- triclinic NaBH3 in P-1: DFT-r2SCAN unit-cell edge length a 4.439 angstrom, lattice constant b 4.793 angstrom, lattice constant c 5.487 angstrom, theoretical density 1.303 g/cc, average nearest-neighbor distance ⟨dNN⟩ 1.444 angstrom, min. internuclear distance 1.236 angstrom
- tetragonal ordered Sn0.5Ge0.5O2 in I41md: DFT-HSE06 unit-cell edge length a 6.502 angstrom, lattice constant c 6.052 angstrom, theoretical density 6.628 g/cc, average nearest-neighbor distance ⟨dNN⟩ 1.902 angstrom, min. internuclear distance 1.862 angstrom
- monoclinic Bi3InS6 in Cm, phosphorus substituting for sulfur (PS) (site 3 of 6), substitution level 1/18: r2SCAN+D3(BJ) unit-cell edge length a 6.847 angstrom, lattice constant b 3.942 angstrom, lattice constant c 18.64 angstrom, mean dopant-site bond length (CN = 3) 2.702 angstrom, ΔV/V (per-atom volumes) -0.740 %
- rocksalt CdSe, hafnium substituting for cadmium (HfCd), substitution level 1/16: DFT-r2SCAN unit-cell edge length a 5.699 angstrom, mean dopant-site bond length (CN = 6) 2.707 angstrom, ΔV/V (per-atom volumes) 0.735 %
- tetragonal SrMgAl3 in I-4m2: DFT-r2SCAN unit-cell edge length a 4.475 angstrom, lattice constant c 11.78 angstrom
- monoclinic In7GaP6Sb2 in Cm, aluminum substituting for indium (AlIn) (site 4 of 5), substitution level 1/14: DFT-r2SCAN unit-cell edge length a 8.478 angstrom, lattice constant b 8.467 angstrom, lattice constant c 11.92 angstrom, mean dopant-site bond length (CN = 4) 2.474 angstrom, ΔV/V (per-atom volumes) -1.380 %
- monoclinic TaAt4 in C2/m: HSE06+D3 unit-cell edge length a 13.88 angstrom, lattice constant b 7.849 angstrom, lattice constant c 9.714 angstrom, lattice angle β of the conventional cell 130.7 deg
- trigonal InGaAsSb in P3m1, lead substituting for indium (PbIn), substitution level 1/9: DFT-r2SCAN unit-cell edge length a 4.334 angstrom, lattice constant c 7.138 angstrom, mean dopant-site bond length (CN = 4) 2.839 angstrom, ΔV/V (per-atom volumes) 1.221 %
- Pt3SSe3Te2 in Cm, Br substituting for Te (site 2 of 2), 1 in 12: r2SCAN+D3(BJ) unit-cell edge length a 12.25 angstrom, lattice constant b 3.803 angstrom, lattice constant c 8.458 angstrom, mean dopant-site bond length (CN = 3) 2.653 angstrom, ΔV/V (per-atom volumes) -0.068 %
- orthorhombic MgSc3Pt2 in Pmc21, zirconium substituting for scandium (ZrSc) (site 1 of 3), substitution level 1/12: DFT-r2SCAN unit-cell edge length a 4.433 angstrom, lattice constant b 8.155 angstrom, lattice constant c 6.644 angstrom, mean dopant-site bond length (CN = 3) 2.819 angstrom, ΔV/V (per-atom volumes) 0.012 %
- monoclinic La2NSeF in C2/m: DFT-HSE06 unit-cell edge length a 13.65 angstrom, lattice constant b 4.069 angstrom, lattice constant c 9.902 angstrom, theoretical density 5.845 g/cc, average nearest-neighbor distance ⟨dNN⟩ 2.534 angstrom, lattice angle β of the conventional cell 126.3 deg
- monoclinic Rb2KYF6 in P21/c: DFT-PBEsol unit-cell edge length a 6.448 angstrom, lattice constant b 6.630 angstrom, lattice constant c 11.17 angstrom
- gurimite (Ba3V2O8), titanium substituting for vanadium (Ti_{V}), substitution level 1/4: DFT-r2SCAN unit-cell edge length a 5.820 angstrom, lattice constant c 21.42 angstrom, mean dopant-site bond length (CN = 4) 1.805 angstrom, ΔV/V (per-atom volumes) 1.404 %
- triclinic PdAg2GaF6 in P-1: DFT-r2SCAN unit-cell edge length a 5.148 angstrom, lattice constant b 5.323 angstrom, lattice constant c 5.483 angstrom, theoretical density 6.360 g/cc, average nearest-neighbor distance ⟨dNN⟩ 2.005 angstrom, min. internuclear distance 1.858 angstrom
- monoclinic Mg2CdZnSe4 in Cm: DFT-HSE06 unit-cell edge length a 15.49 angstrom, lattice constant b 4.201 angstrom, lattice constant c 7.277 angstrom, theoretical density 4.297 g/cc, average nearest-neighbor distance ⟨dNN⟩ 2.533 angstrom, lattice angle β of the conventional cell 117.8 deg
- InGaAl3Sb5 in R3m: DFT-HSE06 unit-cell edge length a 4.412 angstrom, lattice constant c 54.03 angstrom, theoretical density 4.781 g/cc, average nearest-neighbor distance ⟨dNN⟩ 2.679 angstrom, min. internuclear distance 2.650 angstrom